Relaxed structures from a DFT study of Hf on Si's site near the interface of orthorhombic Hf0.5Zr0.5O2(100) on amorphous SiO2

They can include metastable forms and reference structures, such as a clean host or a free molecule. Learned potentials proposed many of the starting structures, and made any amorphous part.

A periodic cell (Hf26O174Si36Zr25, charge +2), relaxed in r2SCAN:
261
Lattice="11.3069 0 0 0.0483 11.343 0 0 0 25.8547" pbc="T T T"
O 11.171 10.234 0.038
O 8.53 5.874 0.065
O 2.819 5.993 0.102
O 9.607 7.963 0.061
O 6.677 1.07 0.179
O 0.275 6.78 0.224
O 9.252 1.897 0.34
O 4.901 7.655 0.261
O 7.221 8.843 0.31
O 2.433 10.937 0.322
O 4.817 4.137 0.407
Zr 2.352 1.853 0.975
Zr 9.037 4.099 1.022
Hf 1.007 4.989 0.951
Hf 3.558 9.368 1.138
Zr 11.261 8.574 1.204
Zr 4.6 5.858 1.315
Zr 6.804 10.707 1.289
Hf 10.427 0.599 1.442
Hf 5.845 2.779 1.37
Hf 8.161 7.398 1.472
O 4.19 1.589 1.781
O 10.879 3.698 1.842
O 1.849 8.437 1.834
O 8.764 10.74 1.753
O 6.526 6.209 1.916
O 1.982 3.409 2.434
O 5.282 10.083 2.415
O 0.902 1.085 2.457
O 7.621 3.314 2.463
O 3.126 5.59 2.635
O 8.832 5.605 2.639
O 9.87 7.926 2.585
O 4.123 7.919 2.693
O 11.01 10.228 2.685
O 6.429 1.028 2.759
O 0.634 6.159 2.882
O 5.229 4.045 3.002
O 7.448 8.685 3.013
O 2.973 10.701 2.983
O 9.752 1.62 3.114
Zr 4.564 0.515 3.641
Zr 0.219 2.854 3.639
Zr 2.385 7.329 3.635
Zr 7.007 5.115 3.698
Zr 9.245 9.705 3.742
Hf 7.912 1.814 4.042
Hf 3.386 4.087 4.019
Hf 10.265 6.31 4.037
Hf 5.616 8.593 3.998
Hf 1.224 10.887 3.986
O 3.456 1.995 4.447
O 10.308 4.25 4.525
O 5.785 6.542 4.498
O 1.21 8.8 4.482
O 8.057 11.107 4.535
O 0.481 1.284 5.033
O 5.034 10.346 5.046
O 7.262 3.558 5.086
O 2.725 5.819 5.115
O 9.537 8.101 5.077
O 1.647 3.561 5.238
O 8.441 5.835 5.249
O 6.144 1.302 5.343
O 3.904 8.089 5.286
O 10.693 10.391 5.273
O 4.652 4.256 5.713
O 0.175 6.535 5.706
O 6.923 8.819 5.707
O 2.465 11.089 5.694
O 9.143 2.025 5.762
Zr 2.289 1.81 6.298
Zr 9.081 4.091 6.326
Zr 4.55 6.352 6.303
Zr 0.046 8.64 6.284
Zr 6.828 10.903 6.311
Hf 10.343 0.646 6.62
Hf 8.097 7.435 6.614
Hf 3.631 9.694 6.631
Hf 5.83 2.892 6.68
Hf 1.34 5.141 6.666
O 6.405 6.241 7.122
O 1.901 8.581 7.134
O 4.117 1.745 7.195
O 10.928 3.992 7.171
O 8.661 10.846 7.177
O 0.808 1.137 7.596
O 7.604 3.444 7.74
O 3.119 5.669 7.7
O 9.871 7.967 7.654
O 5.389 10.246 7.694
O 11.019 10.229 7.831
O 8.757 5.705 7.865
O 4.257 7.997 7.882
O 6.511 1.171 7.993
O 1.971 3.407 7.95
O 0.732 6.289 8.34
O 9.75 1.768 8.43
O 5.217 3.977 8.424
O 7.494 8.582 8.353
O 3.05 10.84 8.371
Zr 6.918 5.238 8.934
Zr 2.485 7.443 8.888
Zr 9.202 9.764 8.896
Zr 4.734 0.655 8.989
Zr 0.156 2.911 8.97
Hf 1.204 10.863 9.139
Hf 10.196 6.443 9.193
Hf 5.678 8.729 9.309
Hf 7.915 1.954 9.366
Hf 3.405 4.061 9.364
O 5.681 6.645 9.695
O 1.205 8.798 9.662
O 10.297 4.39 9.83
O 3.53 1.999 9.995
O 8.272 11.299 9.986
O 0.633 1.246 10.102
O 9.597 8.185 10.247
O 2.715 5.851 10.27
O 5.102 10.477 10.322
O 7.284 3.726 10.428
O 8.4 6.005 10.421
O 10.704 10.415 10.36
O 6.178 1.473 10.649
O 3.869 8.229 10.556
O 1.608 3.571 10.658
O 11.327 6.598 11.02
O 7.013 8.981 10.964
O 4.656 4.335 11.053
O 2.26 10.877 11.1
O 9.158 2.24 11.152
Zr 0.118 8.718 11.448
Zr 2.186 1.577 11.531
Zr 9.021 4.314 11.521
Zr 4.448 6.425 11.469
Hf 9.995 0.452 11.667
Zr 6.749 11.001 11.717
Hf 8.242 7.583 11.841
Hf 1.228 5.303 11.864
Hf 5.889 3.076 12.132
O 6.385 6.426 12.168
Hf 3.422 9.585 12.247
O 1.869 8.294 12.275
O 10.877 4.048 12.483
O 0.288 1.51 12.568
O 8.481 11.147 12.616
O 2.994 5.856 12.859
O 9.887 8.221 12.885
O 10.987 10.356 12.932
O 3.482 0.982 12.981
O 8.774 5.849 13.025
O 5.191 10.408 13.134
O 6.086 1.302 13.166
O 7.427 3.86 13.237
O 4.612 7.799 13.183
O 1.857 3.295 13.349
Si 0.241 2.896 13.381
O 7.278 8.362 13.527
O 4.506 3.468 13.57
Si 6.098 7.294 13.58
Si 4.806 0.525 13.826
O 0.787 5.931 13.786
Si 10.335 9.32 14.02
O 2.659 9.88 14.103
Si 7.798 5.192 14.174
Si 3.158 3.547 14.426
Si 2.268 6.176 14.356
O 6.488 6.096 14.633
O 10.769 2.632 14.715
O 0.302 8.744 14.813
O 9.19 9.642 15.105
O 2.876 4.934 15.203
O 2.534 7.502 15.217
Si 1.863 8.982 15.186
O 4.772 0.651 15.447
O 2.956 2.394 15.527
O 8.649 4.973 15.518
O 0.272 0.268 15.818
Si 10.985 1.747 16.054
Si 4.177 1.838 16.422
O 9.485 7.368 16.399
O 9.507 1.575 16.646
O 5.233 3.076 16.597
Si 9.217 8.962 16.594
Si 9.431 5.781 16.706
O 1.79 9.68 16.665
O 10.875 5.081 16.908
O 0.634 2.669 16.963
Si 0.497 10.58 17.091
O 7.812 9.188 17.398
O 10.458 9.69 17.353
O 7.637 3.058 17.607
O 3.688 1.424 17.917
Si 6.135 3.531 17.869
Si 0.021 3.849 17.876
Si 8.918 2.198 18.009
O 8.736 5.552 18.132
O 6.169 5.126 18.198
O 0.592 0.244 18.377
O 10.067 3.154 18.663
O 1.188 4.355 18.848
O 8.465 0.954 18.905
Si 7.207 8.918 18.893
Si 7.426 5.797 19.018
O 5.579 2.712 19.148
O 5.618 9.107 19.204
O 7.423 7.375 19.267
Si 4.242 1.842 19.403
O 1.596 6.946 19.412
O 0.971 9.476 19.524
O 7.979 9.897 19.916
Si 0.473 10.964 19.873
Si 1.382 5.448 20
Si 8.726 11.301 20.14
O 4.621 0.496 20.189
Si 1.772 8.313 20.268
O 3.3 2.677 20.448
O 3.309 8.75 20.388
O 10.272 10.984 20.394
O 7.534 5.083 20.458
Si 4.889 8.814 20.634
O 2.697 5.16 20.893
O 1.266 0.349 21.038
O 0.116 5.426 21.012
O 5.133 4.34 21.285
O 8.109 0.728 21.417
Si 3.595 3.949 21.441
O 5.365 7.445 21.371
Si 6.657 4.591 21.718
O 1.05 8.205 21.714
O 5.253 9.947 21.742
Si 4.75 0.144 21.767
O 7.347 3.225 22.217
Si 7.315 1.636 22.446
O 3.362 0.315 22.544
Si 1.78 0.567 22.545
O 5.79 1.118 22.525
Hf 0.215 6.651 22.515
O 6.574 5.722 22.89
Si 5.561 6.989 22.912
O 3.307 3.751 23.036
O 1.446 2.052 23.126
O 4.145 6.668 23.636
O 1.632 6.264 23.734
O 9.977 6.674 23.691
O 1.192 10.885 23.65
O 8.1 1.403 23.847
O 6.219 8.183 23.81
Si 2.475 2.872 24.105
Si 2.841 6.915 24.584
O 3.34 1.837 25
O 2.651 8.428 25.162
Si 1.096 11.084 25.238
Si 7.882 1.913 25.326
Si 10.026 6.413 25.275
Si 5.854 8.667 25.285
O 1.77 3.594 25.447
O 10.584 4.79 25.551
O 5.171 10.096 25.648
O 7.372 3.408 25.687
O 0.551 1.211 25.77

A periodic cell (Hf26O174Si36Zr25, charge +3, net moment 1 μB), relaxed in r2SCAN:
261
Lattice="11.3069 0 0 0.0483 11.343 0 0 0 25.8547" pbc="T T T"
O 2.805 6.032 0.027
O 9.632 7.954 0.044
O 8.532 5.852 0.085
O 11.209 10.138 0.054
O 6.705 1.094 0.166
O 4.655 7.82 0.219
O 0.084 6.389 0.317
O 7.124 8.806 0.31
O 2.45 10.831 0.308
O 9.27 1.895 0.378
O 4.826 4.224 0.433
Zr 2.376 1.809 0.945
Zr 9.067 4.091 1.085
Hf 1.369 5.03 1.242
Zr 4.605 5.984 1.249
Zr 11.307 8.432 1.176
Zr 6.829 10.748 1.278
Hf 10.458 0.539 1.41
Hf 5.847 2.832 1.35
Hf 3.633 9.523 1.353
Hf 8.174 7.431 1.459
O 10.966 3.867 1.745
O 1.953 8.367 1.701
O 8.78 10.709 1.735
O 4.215 1.602 1.807
O 6.507 6.274 1.881
O 0.901 1.068 2.455
O 7.625 3.344 2.466
O 2.002 3.364 2.518
O 3.058 5.568 2.501
O 5.351 10.114 2.494
O 9.903 7.913 2.579
O 8.81 5.637 2.655
O 11.049 10.18 2.667
O 6.473 1.054 2.75
O 4.181 7.905 2.753
O 5.24 4.068 3.024
O 0.69 6.252 2.952
O 7.494 8.664 3.037
O 3.014 10.711 3.016
O 9.778 1.673 3.062
Zr 0.209 2.846 3.627
Zr 4.65 0.571 3.694
Zr 7.01 5.135 3.701
Zr 2.418 7.37 3.683
Zr 9.278 9.702 3.734
Hf 7.946 1.834 4.04
Hf 3.427 4.079 4.031
Hf 1.223 10.909 4
Hf 10.263 6.332 4.052
Hf 5.674 8.604 4.053
O 3.507 2.019 4.486
O 10.332 4.263 4.498
O 5.821 6.557 4.523
O 1.256 8.824 4.468
O 8.097 11.122 4.531
O 0.494 1.309 5.029
O 7.285 3.575 5.082
O 2.78 5.825 5.058
O 9.564 8.112 5.081
O 5.057 10.369 5.085
O 6.164 1.316 5.33
O 1.67 3.57 5.252
O 8.473 5.842 5.266
O 3.935 8.105 5.316
O 10.733 10.403 5.269
O 4.673 4.265 5.725
O 0.211 6.554 5.705
O 6.958 8.84 5.731
O 2.477 11.105 5.7
O 9.172 2.036 5.75
Zr 2.309 1.823 6.319
Zr 9.097 4.101 6.338
Zr 4.578 6.362 6.329
Zr 0.069 8.652 6.302
Zr 6.855 10.922 6.329
Hf 10.359 0.655 6.635
Hf 8.124 7.44 6.638
Hf 5.849 2.907 6.695
Hf 1.351 5.144 6.661
Hf 3.651 9.714 6.657
O 6.434 6.25 7.131
O 1.916 8.604 7.143
O 4.141 1.757 7.221
O 10.947 4.006 7.172
O 8.684 10.854 7.185
O 0.824 1.143 7.598
O 7.626 3.455 7.738
O 3.123 5.682 7.673
O 9.902 7.971 7.662
O 5.426 10.254 7.735
O 11.03 10.234 7.842
O 8.787 5.712 7.883
O 4.27 8.006 7.896
O 6.533 1.181 7.986
O 1.989 3.413 7.962
O 0.748 6.295 8.339
O 9.77 1.786 8.423
O 5.238 3.996 8.423
O 7.521 8.573 8.361
O 3.073 10.86 8.376
Zr 2.493 7.441 8.894
Zr 9.213 9.758 8.912
Zr 4.761 0.66 9.01
Zr 0.18 2.921 8.983
Zr 6.946 5.25 8.953
Hf 1.225 10.866 9.145
Hf 10.227 6.451 9.222
Hf 5.704 8.729 9.329
Hf 7.941 1.955 9.37
Hf 3.43 4.055 9.377
O 5.702 6.658 9.694
O 1.236 8.802 9.699
O 10.353 4.411 9.867
O 3.562 2 10.018
O 8.289 11.299 9.989
O 0.648 1.252 10.105
O 2.74 5.841 10.255
O 9.631 8.19 10.264
O 7.309 3.723 10.42
O 8.43 6.005 10.434
O 10.72 10.42 10.374
O 5.05 10.471 10.396
O 6.202 1.46 10.635
O 3.869 8.228 10.559
O 1.636 3.553 10.668
O 4.689 4.339 11.05
O 0.104 6.643 11.038
O 7.031 8.999 10.953
O 2.264 10.889 11.066
O 9.174 2.233 11.15
Zr 2.197 1.572 11.545
Zr 9.029 4.311 11.544
Zr 4.464 6.423 11.478
Zr 0.127 8.753 11.464
Hf 10.014 0.454 11.687
Zr 6.797 10.995 11.729
Hf 1.225 5.266 11.872
Hf 8.241 7.588 11.869
Hf 5.904 3.063 12.121
Hf 3.558 9.665 12.145
O 6.4 6.423 12.159
O 1.945 8.415 12.384
O 10.876 4.011 12.51
O 0.299 1.488 12.579
O 8.509 11.141 12.637
O 2.998 5.835 12.833
O 9.902 8.223 12.879
O 3.508 0.841 12.956
O 8.779 5.837 13.032
O 11.015 10.344 12.952
O 6.114 1.289 13.151
O 7.43 3.85 13.226
O 4.632 7.801 13.158
O 5.265 10.374 13.182
Si 0.241 2.862 13.415
O 1.865 3.237 13.355
O 4.483 3.374 13.533
O 7.31 8.326 13.546
Si 6.11 7.291 13.583
Si 4.855 0.505 13.835
O 0.808 5.864 13.789
Si 10.345 9.307 14.034
O 2.586 9.799 13.989
Si 7.784 5.186 14.176
Si 2.29 6.112 14.343
Si 3.164 3.484 14.43
O 6.454 6.06 14.616
O 10.784 2.569 14.752
O 0.296 8.664 14.805
Si 1.857 8.886 15.145
O 9.232 9.662 15.133
O 2.917 4.882 15.186
O 2.574 7.441 15.189
O 4.809 0.65 15.449
O 2.947 2.332 15.529
O 8.628 4.973 15.519
O 0.308 0.226 15.876
Si 10.983 1.689 16.102
Si 4.195 1.831 16.428
O 9.494 7.362 16.371
O 5.2 3.116 16.552
Si 9.261 8.954 16.613
O 1.86 9.608 16.601
O 9.503 1.503 16.69
Si 9.421 5.781 16.7
O 10.849 5.042 16.878
O 0.613 2.612 17.026
Si 0.585 10.497 17.099
O 7.871 9.209 17.424
O 10.542 9.621 17.372
O 7.618 3.126 17.482
Si 6.124 3.613 17.797
O 3.751 1.418 17.933
Si 11.289 3.831 17.877
Si 8.842 2.226 17.977
O 6.173 5.211 18.107
O 8.738 5.602 18.139
O 0.837 0.014 18.44
O 10.005 3.159 18.65
O 1.167 4.378 18.808
O 8.237 1.055 18.886
Si 7.229 8.968 18.91
Si 7.405 5.851 18.99
O 5.575 2.844 19.11
O 5.636 9.194 19.184
O 7.402 7.421 19.296
Si 4.294 1.906 19.404
O 1.709 6.97 19.437
O 8 9.954 19.932
Si 0.444 10.93 19.946
Si 1.314 5.48 19.953
O 0.677 9.339 19.965
Si 8.599 0.074 20.105
O 4.764 0.615 20.229
O 10.225 11.264 20.234
O 3.263 8.973 20.267
O 3.297 2.697 20.43
O 7.453 5.092 20.411
Si 1.813 8.289 20.39
Si 4.844 8.928 20.581
O 11.238 5.565 20.806
O 2.465 5.072 21.02
O 1.215 0.372 21.087
O 5.016 4.47 21.257
O 5.212 7.522 21.319
O 8.06 0.807 21.417
Si 3.519 3.943 21.47
Si 6.559 4.653 21.675
O 5.226 10.003 21.737
Si 4.769 0.213 21.8
O 1.422 7.909 21.928
O 7.214 3.287 22.219
O 3.353 0.397 22.514
Si 7.289 1.703 22.472
Hf 0.222 6.481 22.487
Si 1.768 0.609 22.57
O 5.8 1.113 22.655
O 6.514 5.822 22.82
Si 5.438 7.034 22.841
O 3.357 3.67 23.076
O 1.401 2.076 23.183
O 4.024 6.577 23.51
O 1.23 10.86 23.649
O 1.517 5.673 23.68
O 10.021 6.807 23.666
O 8.152 1.516 23.837
O 6.01 8.227 23.807
Si 2.457 2.87 24.165
Si 2.66 6.578 24.358
O 2.085 8.107 24.734
O 3.294 1.782 25.022
O 10.099 4.587 25.037
Si 9.97 6.397 25.22
Si 1.113 11.005 25.236
Si 7.918 1.954 25.332
Si 5.738 8.742 25.289
O 1.787 3.582 25.566
O 7.38 3.43 25.726
O 5.156 10.2 25.731
O 0.557 1.127 25.775

A periodic cell (Hf26O174Si36Zr25, charge +4), relaxed in r2SCAN:
261
Lattice="11.3069 0 0 0.0483 11.343 0 0 0 25.8547" pbc="T T T"
O 2.892 5.921 0.031
O 9.711 7.912 0.025
O 6.779 1.06 0.135
O 8.796 5.725 0.099
O 11.309 10.123 0.051
O 4.967 7.652 0.246
O 2.576 10.959 0.241
O 9.346 1.842 0.337
O 5 4.155 0.349
O 0.217 6.462 0.348
O 7.3 8.802 0.332
Zr 2.411 1.623 1.106
Zr 9.165 3.992 1.084
Hf 3.61 9.273 1.061
Zr 4.706 5.83 1.244
Zr 0.037 8.447 1.189
Hf 5.963 2.781 1.317
Hf 1.413 5.079 1.301
Zr 6.854 10.7 1.258
Hf 10.478 0.502 1.418
Hf 8.275 7.342 1.439
O 4.327 1.555 1.689
O 11.047 3.84 1.773
O 8.815 10.688 1.76
O 6.628 6.171 1.856
O 1.92 8.368 1.875
O 5.372 10.061 2.435
O 0.894 1.053 2.472
O 2.074 3.309 2.488
O 7.701 3.308 2.451
O 3.121 5.534 2.527
O 9.96 7.868 2.585
O 6.521 1.016 2.748
O 8.897 5.574 2.676
O 4.212 7.88 2.695
O 11.077 10.157 2.686
O 3.013 10.796 2.933
O 5.285 4.057 2.967
O 0.748 6.164 2.978
O 7.549 8.585 3.032
O 9.808 1.673 3.051
Zr 4.663 0.49 3.624
Zr 0.25 2.828 3.639
Zr 7.07 5.108 3.684
Zr 2.493 7.36 3.694
Zr 9.299 9.66 3.731
Hf 7.979 1.795 4.04
Hf 3.486 4.044 4.022
Hf 5.707 8.575 3.989
Hf 1.282 10.859 3.998
Hf 10.306 6.296 4.066
O 3.566 1.982 4.453
O 10.383 4.232 4.529
O 5.848 6.522 4.492
O 1.317 8.804 4.522
O 8.143 11.087 4.542
O 0.54 1.267 5.024
O 7.328 3.54 5.071
O 2.823 5.784 5.073
O 9.605 8.075 5.089
O 5.094 10.333 5.053
O 1.718 3.534 5.245
O 8.512 5.812 5.273
O 3.969 8.076 5.296
O 10.757 10.367 5.29
O 6.222 1.28 5.351
O 4.728 4.234 5.714
O 0.256 6.532 5.72
O 6.989 8.809 5.716
O 2.533 11.079 5.696
O 9.22 2.009 5.754
Zr 2.348 1.787 6.299
Zr 9.136 4.069 6.338
Zr 4.615 6.33 6.307
Zr 0.099 8.626 6.307
Zr 6.891 10.881 6.312
Hf 10.398 0.624 6.629
Hf 8.156 7.415 6.626
Hf 3.694 9.684 6.648
Hf 5.896 2.872 6.684
Hf 1.397 5.115 6.655
O 6.466 6.229 7.127
O 4.175 1.738 7.227
O 10.985 3.987 7.182
O 1.943 8.613 7.184
O 8.709 10.843 7.205
O 0.861 1.117 7.59
O 7.658 3.433 7.739
O 3.159 5.662 7.676
O 9.92 7.956 7.674
O 5.455 10.235 7.739
O 8.818 5.692 7.892
O 4.298 7.984 7.893
O 11.056 10.207 7.867
O 6.561 1.161 8.011
O 2.024 3.39 7.966
O 0.776 6.288 8.343
O 9.803 1.77 8.441
O 5.271 3.977 8.424
O 7.544 8.558 8.364
O 3.111 10.847 8.376
Zr 6.969 5.229 8.942
Zr 2.509 7.423 8.886
Zr 9.236 9.746 8.91
Zr 4.781 0.654 8.995
Zr 0.205 2.911 8.981
Hf 1.263 10.846 9.141
Hf 10.254 6.434 9.223
Hf 5.736 8.703 9.31
Hf 7.969 1.942 9.374
Hf 3.462 4.041 9.365
O 5.728 6.653 9.696
O 1.288 8.789 9.78
O 10.389 4.415 9.878
O 3.61 1.988 10.04
O 8.333 11.289 10.032
O 0.699 1.237 10.095
O 2.766 5.822 10.251
O 9.655 8.179 10.278
O 7.326 3.706 10.421
O 8.45 5.99 10.442
O 10.745 10.411 10.397
O 5.037 10.454 10.434
O 3.863 8.213 10.574
O 6.236 1.435 10.66
O 1.673 3.534 10.671
O 7.043 9.007 10.949
O 4.71 4.336 11.062
O 0.17 6.679 11.062
O 2.295 10.879 11.056
O 9.193 2.231 11.167
Zr 2.217 1.566 11.54
Zr 4.477 6.404 11.477
Zr 0.097 8.766 11.475
Zr 9.028 4.306 11.56
Hf 10.014 0.452 11.701
Zr 6.838 10.997 11.748
Hf 1.242 5.248 11.859
Hf 8.22 7.566 11.859
Hf 3.692 9.722 12.033
Hf 5.906 3.042 12.126
O 6.398 6.424 12.164
O 10.902 4.014 12.45
O 0.32 1.471 12.566
O 1.972 8.637 12.694
O 8.518 11.167 12.688
O 2.975 5.906 12.832
O 9.86 8.217 12.864
O 3.487 0.715 12.967
O 10.98 10.318 12.988
O 8.769 5.818 13.061
O 6.092 1.273 13.181
O 7.405 3.845 13.242
O 4.626 7.82 13.152
O 5.29 10.342 13.203
Si 0.224 2.861 13.377
O 1.847 3.229 13.377
O 4.439 3.318 13.508
O 7.303 8.326 13.535
Si 6.1 7.299 13.589
O 0.797 5.845 13.788
O 2.28 9.609 13.782
Si 4.848 0.471 13.86
Si 10.233 9.296 14.042
Si 7.759 5.177 14.205
Si 3.151 3.465 14.447
Si 2.268 6.112 14.356
O 10.624 2.611 14.628
O 6.424 6.064 14.615
O 0.13 8.573 14.852
O 9.11 9.657 15.123
O 2.943 4.889 15.17
O 2.477 7.449 15.245
Si 1.66 8.832 15.21
O 4.723 0.559 15.472
O 2.93 2.322 15.55
O 8.553 4.968 15.582
O 0.084 0.315 15.808
Si 10.806 1.805 16.023
Si 4.141 1.753 16.463
O 9.322 7.393 16.461
O 1.714 9.784 16.505
O 9.32 1.73 16.606
O 5.237 2.955 16.562
Si 9.124 8.999 16.631
Si 9.302 5.806 16.783
O 0.498 2.734 16.876
O 10.763 5.145 16.965
Si 0.405 10.647 17.074
O 10.419 9.69 17.345
O 7.744 9.298 17.441
O 7.479 2.995 17.917
Si 5.992 3.571 17.866
Si 11.238 3.877 17.871
O 6.06 5.19 17.949
O 3.632 1.377 17.963
Si 8.842 2.195 18.08
O 8.612 5.555 18.211
O 0.515 0.33 18.347
O 10.014 3.155 18.688
O 1.143 4.365 18.795
O 8.578 0.83 18.874
Si 7.204 5.823 18.942
Si 7.163 8.984 18.942
O 5.21 3.031 19.165
O 7.184 7.4 19.171
O 1.477 6.992 19.26
O 5.636 9.372 19.342
O 1.044 9.572 19.346
Si 4.052 1.954 19.457
Si 0.507 11.009 19.846
Si 1.402 5.5 19.896
O 8.114 9.791 19.973
Si 1.735 8.348 20.112
O 3.293 8.667 20.246
Si 8.792 11.239 20.166
O 4.63 0.73 20.323
O 7.077 5.059 20.352
O 2.994 2.705 20.458
O 10.347 10.99 20.478
O 2.823 5.283 20.651
Si 4.806 8.935 20.677
O 1.365 0.32 21.02
O 0.242 5.432 21.03
O 8.077 0.703 21.373
O 5.376 7.591 21.389
Si 3.326 3.977 21.45
O 0.965 8.314 21.535
O 4.903 4.05 21.692
Si 6.449 4.509 21.729
Si 4.663 0.316 21.89
O 4.879 10.059 21.854
O 7.321 3.207 22.126
Si 7.345 1.628 22.433
Hf 0.216 6.774 22.43
Si 1.713 0.652 22.557
O 3.318 0.762 22.677
O 5.858 1.055 22.684
O 6.488 5.711 22.829
O 2.588 3.963 22.914
Si 5.555 7.032 22.889
O 1.038 2.007 23.185
O 4.14 6.746 23.626
O 1.28 10.843 23.623
O 1.579 6.544 23.735
O 10.003 6.735 23.652
O 8.231 1.457 23.79
O 6.303 8.163 23.808
Si 1.733 3.194 24.046
Si 2.857 6.981 24.599
O 10.573 4.49 24.946
O 0.689 4.127 25.09
Si 10.146 6.368 25.204
O 2.694 8.47 25.232
Si 1.179 11.01 25.21
Si 7.996 1.902 25.282
O 2.624 2.769 25.341
Si 5.952 8.651 25.276
O 5.272 10.083 25.647
O 7.501 3.389 25.686
O 0.593 1.108 25.795
